DFT results

compound, case, method, remark, dissociation energy at 0 K [eV]
gas-phase dissociation SiMeF3⁻ → SiF3 + CH3⁻, -, ωB97M-V//ωB97X-D3(BJ), not checked against measurements; the ion is at best metastable, 3.43
gas-phase dissociation SiCl3(OiPr)⁻ → SiCl2(OiPr) + Cl⁻, -, ωB97M-V//ωB97X-D3(BJ), not checked against measurements, 1.64
gas-phase dissociation HNO3⁺ (in loosely held pieces) → NO3⁺ (as loosely held pieces) + H, parent molecule: nitric acid, ωB97M-V//ωB97X-D3(BJ), not checked against measurements, 4.70
"unimolecular decomposition of the isolated, weakly bound Fe(CO)₃(OH₂)⁻ complex to Fe(CO)₃⁻ and H₂O", -, ωB97M-V//ωB97X-D3(BJ), not checked against measurements; the double hybrid and the other functionals disagree; a ground state's spin is unsure, 0.32
gas-phase release of a singly charged iodine cation from GaClI⁺ to form GaCl, -, ωB97M-V//ωB97X-D3(BJ), not checked against measurements, 3.34
gas-phase dissociation GeCl4(NMe3)⁺ (in loosely held pieces) → GeCl3(NMe3)⁺ + Cl, -, ωB97M-V//ωB97X-D3(BJ), not checked against measurements, 1.47
dissociation of VI⁻ into V and I⁻ in the gas phase, -, ωB97M-V//ωB97X-D3(BJ), not checked against measurements; a ground state's spin is unsure, 1.25
removal of one neutral oxygen atom from gaseous TeO₂Br⁻ to leave TeOBr⁻, -, ωB97M-V//ωB97X-D3(BJ), not checked against measurements; a ground state's spin is unsure, 4.45
gas-phase dissociation RuCpMe(CO)2⁺ → RuCpMe(CO) + CO⁺, -, ωB97M-V//ωB97X-D3(BJ), not checked against measurements, 8.48
the gas-phase dissociation GaH2(NHMe)⁻ → GaH(NHMe) + H⁻, -, ωB97M-V//ωB97X-D3(BJ), not checked against measurements; the ion is at best metastable, 2.56
gas-phase dissociation GeMe3(NC4H8)⁺ → GeMe2(NC4H8) + CH3⁺, ligand: pyrrolidino, ωB97M-V//ωB97X-D3(BJ), not checked against measurements, 6.07
IrCl₂(NH₂)⁻(g) → IrCl₂⁻(g) + NH₂(g), -, ωB97M-V//ωB97X-D3(BJ), not checked against measurements, 1.98
gas-phase dissociation HfBr(NMe2)3⁻ → Hf(NMe2)3 + Br⁻, -, ωB97M-V//ωB97X-D3(BJ), not checked against measurements; the ion is at best metastable; a dipole-bound anion wouldn't show in this basis, 1.43
gas-phase dissociation ZnMePh⁻ → ZnPh⁻ + CH3, -, ωB97M-V//ωB97X-D3(BJ), not checked against measurements; the ion is at best metastable, 1.69
gas-phase dissociation ZnEt(OiPr)⁺ → Zn(OiPr)⁺ + C2H5, -, ωB97M-V//ωB97X-D3(BJ), not checked against measurements, 2.30
InCl(NH₃)⁺ → In(NH₃)⁺ + Cl (gas phase), -, ωB97M-V//ωB97X-D3(BJ), not checked against measurements, 1.36